DFT results

1. pristine Cu2O(111) after adsorption of 14.5 HCl/nm², cell area 1.24 nm²: r2SCAN+rVV10 (remark: a rebuilt layer, which a real surface needn't reach) mean net atomic charge (Bader) before modification, surface O that gains 2 added H neighbours -1.14 e, post-modification mean Bader charge of surface O bound to 2 added H -1.22 e, mean O–Cu back-bond length before modification, for back bonds that stay intact, surface O bonded to 2 of the added H 1.869 Å, dbb(O–Cu), mean over intact back bonds, after modification, surface O bonded to 2 added H 1.897 Å
2. monoclinic HfO2 in P21/c, Sr on Hf's site next to a vacancy of O, charge +1, spin 1/2, on the O site with 3 Hf at a mean 2.08 Å, about C1 symmetry, nucleus: Hf with 7 O at 2.02 to 2.26 Å, 4.19 Å from the atom with the most spin: PBEsol on HSE06 geometries (remark: this charge is never the stable one; the isotropic part lacks core polarization) Hf-177 isotropic HFCC -0.39 MHz, ¹⁷⁷Hf dipolar HFC A_dip (A∥ = A_iso + 2A_dip) 1.21 MHz